Calculated properties

Q: What does HSE06 give for Ca2AsI [R-3m]?
A: The calculated minimum direct band gap is 2.56 eV.

Task: estimate the HSE06 result for I2 Rb1 [P2$_1$/c].
Answer: calculated minimum direct band gap 2.37 eV

Task: estimate the r2SCAN+rVV10 result for Bi1 Sn1 Te4 Y1 [P2$_1$/m].
Answer: calculated minimum direct band gap 0.45 eV

Task: estimate the HSE06 result for Cl1 Lu1 O1 [R$\bar{3}$m].
Answer: calculated minimum direct band gap 6.35 eV

Task: estimate the HSE06 result for Ge2 O7 Sr3 [I4/mmm].
Answer: calculated minimum direct band gap 3.94 eV

Task: estimate the HSE06 result for ordered CuIn$_{0.4}$Al$_{0.6}$O$_2$ [C2/m].
Answer: calculated minimum direct band gap 2.68 eV

Task: estimate the HSE06 result for α-UOF$_4$.
Answer: calculated minimum direct band gap 4.76 eV

Q: What does HSE06 give for Mg1 Na2 S2 [P3m1]?
A: The calculated minimum direct band gap is 3.29 eV.